First-principles data

Q: What does PET-OMat-S (machine-learned potential) give for In5SnSb2AsTe (P1)?
A: The arithmetic mean of the Voigt and Reuss shear moduli is 17.17 GPa, the Young's modulus (Voigt–Reuss–Hill average) is 44.52 GPa, the frequency of the highest optical mode at Γ in the computed cell is 194.1 1/cm, the energy relative to the composition-weighted average of In5SnSb3Te and In5SnAs3Te in their P1 forms is 1.085 meV per atom, the ν_H is 0.297 and the longitudinal wave velocity of the polycrystalline aggregate is 3.346 km s⁻¹.

Q: What does HISS give for orthorhombic perovskite SrNbO3?
A: The electronic DOS in a window of about ±0.4 eV centered on the Fermi energy is 0.238 states/eV per atom.

Q: What does r2SCAN meta-GGA give for P substituting for S (next to 4 Cd) in CdZnS2 (Pmm2) (1 in 12)?
A: The substitutional energy is 2.5 eV.

Q: What does r2SCAN+D3(BJ) give for an isolated sheet of ordered Ga2S1.5Te1.5 (Cm) (layer count 2)?
A: The average distance from each atom to its closest neighbor is 2.434 angstrom, the distance between the outermost atomic planes is 16.63 angstrom and the average spacing between adjacent layers is 9.818 angstrom.

Q: What does PET-MAD-S 1.6 (machine-learned potential) give for Cu2SiS2Se (Imm2)?
A: The lowest zone-centre optic mode frequency (negative when imaginary) is 69.90 1/cm.

Q: What does HSE06 hybrid DFT give for Cu4Si2Se5S (Cm)?
A: The theoretical bandgap energy is 1.9 eV.

Q: What does r2SCAN+rVV10 give for Co2Ni3 (C2/m)?
A: The formation energy is 0.0 eV per atom.

Q: What does r2SCAN+SOC give for Hf5Ru4In (P4/mmm)?
A: The electronic DOS in a window of about ±0.2 eV centered on the Fermi energy is 0.385 states/eV per atom.

Task: estimate the DFT (PBEsol) result for YNi2Ge (P6_3/mmc).
Answer: V/N 16 Å³/atom

Task: estimate the PBEsol+DMFT result for substitutional boron on the nitrogen site (site 2 of 2) in Hf7TiC6N2 (Cm) (on 1 of 4 sublattice sites).
Answer: maximum long-time d-shell magnetic moment in the paramagnetic phase 0.042 μ_B and largest instantaneous d-shell magnetic moment 1.480 μ_B

Q: What does Stillinger-Weber (force field) give for Hg3STe2 (Imm2)?
A: The lowest zone-centre optic mode frequency (negative when imaginary) is 46.95 1/cm.

Task: estimate the r2SCAN+SOC result for a Sc4HfAl2(10-11) slab (R-3m) (12.3 Å thick) (remark: doubtful: it includes the strain energy of another functional's geometry).
Answer: surface energy 1.5 J m-2